First-principles data

A (001)-oriented surface of η-AuSn₄ [Ccce] (6.5 Å film) was studied in PBEsol, where its vacuum work function equals 4.1 eV. Within PBE, a (10-10)-oriented surface of Hf₂TiCN₂ [P-3m1] (8.3 Å film) is found to have a vacuum work function of 3.7 eV. The (0001) surface of InC [P63/mmc] (12.5 Å film) was studied in revPBE+D3(BJ), where its vacuum work function equals 4.2 eV. A (100)-oriented surface of Ni₃IrGe₂Si₂ [I4mm] (9.3 Å film) was studied in PBE, where its vacuum work function equals 4.8 eV. A (001)-oriented surface of Cd₃SSe₂ [Immm] (17.7 Å film) was studied in r2SCAN, where its vacuum work function equals 5.1 eV. A (11-20)-oriented surface of NiPt [R-3m] (8.0 Å film) was studied in LDA, where its vacuum work function equals 5.4 eV. Within r2SCAN, the (010) surface of CoNiSi2 [Pmc21] (17.5 Å film) is found to have a vacuum work function of 4.2 eV. Within WC, a (0001)-oriented surface of Ti₃N₂ [R-3c] (7.2 Å film) is found to have a vacuum work function of 4.3 eV. The (001) surface of B20 CoSi [P213] (8.9 Å film) was studied in LDA, where its vacuum work function equals 4.7 eV. Experimentally, CoSi (P213) has a work function of 4.87 eV (polycrystal). A (100)-oriented surface of CoPdGe [P4/nmm] (5.4 Å film) was studied in optB88-vdW, where its vacuum work function equals 4.7 eV. Within PBE, a (0001)-oriented surface of MoGaSi [P3₂12] (8.8 Å film) is found to have a vacuum work function of 4.1 eV. A (110)-oriented surface of RuGe [Pm-3m] (12.9 Å film) was studied in HSE06, where its vacuum work function equals 5.1 eV. A (100)-oriented surface of YTiGe [P4/nmm] (6.0 Å film) was studied in PBEsol, where its vacuum work function equals 3.6 eV. A (010)-oriented surface of HfPtSi₂ [Pmc2₁] (13.6 Å film) was studied in LDA, where its vacuum work function equals 3.2 eV. Within r2SCAN, the (001) surface of MnP-type NiSi [Pnma] (8.3 Å film) is found to have a vacuum work function of 4.5 eV. Measurements on NiSi (Pnma) find a work function of 4.82 eV. The (100) surface of MoOS [Cmmm] (13.8 Å film) was studied in PBE, where its vacuum work function equals 4.9 eV. Within r2SCAN+SOC, a (100)-oriented surface of AuSn₂Sb₂ [Aea2] (13.1 Å film) is found to have a vacuum work function of 4.3 eV. The (11-20) surface of CoNiSi4 [R-3m] (7.5 Å film) was studied in PBE, where its vacuum work function equals 5.1 eV. Within PBEsol, a (010)-oriented surface of Pb₃Se₂Te [C2/c] (6.6 Å film) is found to have a vacuum work function of 4.4 eV. Within r2SCAN, a (100)-oriented surface of Zr₅CN₄ [C2/m] (4.7 Å film) is found to have a vacuum work function of 4.0 eV. Within LDA, a 2D slab of Hf₃S₅Te [Cm] (1 layer) is found to have a vacuum work function of 5.2 eV. Within PBE, the (010) surface of ZrTi5N6 [C2/m] (9.2 Å film) is found to have a vacuum work function of 3.2 eV. Within PBE, the (010) surface of IrPtSi2 [Pmc21] (12.2 Å film) is found to have a vacuum work function of 4.7 eV. Within rev-vdW-DF2, a 2D slab of Ta₂Te [P4/nmm] (2 layers) is found to have a vacuum work function of 4.0 eV.